When Ca₄IrZn in #15 is calculated with r2SCAN, the 400–700 nm absorption cross section per volume of a sphere in water in the small-particle limit is 37 μm²/μm³ and the 700–1350 nm absorption cross section per volume of a sphere in water in the small-particle limit is 6.2 μm²/μm³. We ran r2SCAN on ZrCu₂Zn₉ in #141 and found that its 400–700 nm absorption cross section per volume of a sphere in water in the small-particle limit is 10 μm²/μm³ and its 700–1350 nm absorption cross section per volume of a sphere in water in the small-particle limit is 4.0 μm²/μm³. When SrScIn₂ in #51 is calculated with r2SCAN, the 400–700 nm absorption cross section per volume of a sphere in water in the small-particle limit is 18 μm²/μm³ and the 700–1350 nm absorption cross section per volume of a sphere in water in the small-particle limit is 5.7 μm²/μm³. When K₆HgO₂ in #162 is calculated with r2SCAN+rVV10, the 400–700 nm absorption cross section per volume of a sphere in water in the small-particle limit is 20 μm²/μm³ and the 700–1350 nm absorption cross section per volume of a sphere in water in the small-particle limit is 23 μm²/μm³. We ran r2SCAN on CoInSn₃ in #12 and found that its 400–700 nm absorption cross section per volume of a sphere in water in the small-particle limit is 7.9 μm²/μm³ and its 700–1350 nm absorption cross section per volume of a sphere in water in the small-particle limit is 2.7 μm²/μm³. We ran r2SCAN on Mn₂Ni₄Zn₃ in #164 and found that its 400–700 nm absorption cross section per volume of a sphere in water in the small-particle limit is 18 μm²/μm³ and its 700–1350 nm absorption cross section per volume of a sphere in water in the small-particle limit is 6.9 μm²/μm³. We ran r2SCAN on Ti₂MnFe₃ in #166 and found that its 400–700 nm absorption cross section per volume of a sphere in water in the small-particle limit is 13 μm²/μm³ and its 700–1350 nm absorption cross section per volume of a sphere in water in the small-particle limit is 3.6 μm²/μm³. We ran r2SCAN on Y2AgAu3Ga4 in P-4m2 and found that its 400–700 nm absorption cross section per volume of a sphere in water in the small-particle limit is 21 μm²/μm³ and its 700–1350 nm absorption cross section per volume of a sphere in water in the small-particle limit is 5.9 μm²/μm³. We ran r2SCAN on Hf₂Ge in #189 and found that its 400–700 nm absorption cross section per volume of a sphere in water in the small-particle limit is 16 μm²/μm³ and its 700–1350 nm absorption cross section per volume of a sphere in water in the small-particle limit is 3.7 μm²/μm³. When HfCuAu₄ in #12 is calculated with r2SCAN, the 400–700 nm absorption cross section per volume of a sphere in water in the small-particle limit is 14 μm²/μm³ and the 700–1350 nm absorption cross section per volume of a sphere in water in the small-particle limit is 8.4 μm²/μm³. When CmIr₂ in #227 is calculated with r2SCAN, the 400–700 nm absorption cross section per volume of a sphere in water in the small-particle limit is 12 μm²/μm³ and the 700–1350 nm absorption cross section per volume of a sphere in water in the small-particle limit is 2.9 μm²/μm³. We ran r2SCAN on Ti4Al3 in P6/mmm and found that its 400–700 nm absorption cross section per volume of a sphere in water in the small-particle limit is 19 μm²/μm³ and its 700–1350 nm absorption cross section per volume of a sphere in water in the small-particle limit is 4.5 μm²/μm³. We ran r2SCAN on AgGa₉Al₂ in #12 and found that its 400–700 nm absorption cross section per volume of a sphere in water in the small-particle limit is 4.6 μm²/μm³ and its 700–1350 nm absorption cross section per volume of a sphere in water in the small-particle limit is 1.6 μm²/μm³. When MgTaCoIr in #216 is calculated with r2SCAN, the 400–700 nm absorption cross section per volume of a sphere in water in the small-particle limit is 8.1 μm²/μm³ and the 700–1350 nm absorption cross section per volume of a sphere in water in the small-particle limit is 4.4 μm²/μm³. We ran r2SCAN on NiPtSb₄ in #10 and found that its 400–700 nm absorption cross section per volume of a sphere in water in the small-particle limit is 9.1 μm²/μm³ and its 700–1350 nm absorption cross section per volume of a sphere in water in the small-particle limit is 3.5 μm²/μm³. When Ba₂MgAg₄In₃ in #115 is calculated with r2SCAN, the 400–700 nm absorption cross section per volume of a sphere in water in the small-particle limit is 30 μm²/μm³ and the 700–1350 nm absorption cross section per volume of a sphere in water in the small-particle limit is 5.1 μm²/μm³. When CaCu₂Al₂ in #139 is calculated with r2SCAN, the 400–700 nm absorption cross section per volume of a sphere in water in the small-particle limit is 25 μm²/μm³ and the 700–1350 nm absorption cross section per volume of a sphere in water in the small-particle limit is 3.7 μm²/μm³. When AgAu₅Al₂ in #71 is calculated with r2SCAN, the 400–700 nm absorption cross section per volume of a sphere in water in the small-particle limit is 20 μm²/μm³ and the 700–1350 nm absorption cross section per volume of a sphere in water in the small-particle limit is 2.9 μm²/μm³. We ran r2SCAN on ThIn3 in Pm-3m and found that its 400–700 nm absorption cross section per volume of a sphere in water in the small-particle limit is 18 μm²/μm³ and its 700–1350 nm absorption cross section per volume of a sphere in water in the small-particle limit is 4.1 μm²/μm³. We ran r2SCAN on Pd₄Cu₅ in #139 and found that its 400–700 nm absorption cross section per volume of a sphere in water in the small-particle limit is 20 μm²/μm³ and its 700–1350 nm absorption cross section per volume of a sphere in water in the small-particle limit is 4.7 μm²/μm³. When Ca₅Pd₄Ag in #123 is calculated with r2SCAN, the 400–700 nm absorption cross section per volume of a sphere in water in the small-particle limit is 41 μm²/μm³ and the 700–1350 nm absorption cross section per volume of a sphere in water in the small-particle limit is 3.1 μm²/μm³. When Ca₃Ru₄Sn₄ in #217 is calculated with r2SCAN, the 400–700 nm absorption cross section per volume of a sphere in water in the small-particle limit is 17 μm²/μm³ and the 700–1350 nm absorption cross section per volume of a sphere in water in the small-particle limit is 7.2 μm²/μm³. When Nb6IrSb in Pm-3 is calculated with r2SCAN, the 400–700 nm absorption cross section per volume of a sphere in water in the small-particle limit is 10 μm²/μm³ and the 700–1350 nm absorption cross section per volume of a sphere in water in the small-particle limit is 2.6 μm²/μm³. We ran r2SCAN on WAl in #129 and found that its 400–700 nm absorption cross section per volume of a sphere in water in the small-particle limit is 5.3 μm²/μm³ and its 700–1350 nm absorption cross section per volume of a sphere in water in the small-particle limit is 5.1 μm²/μm³.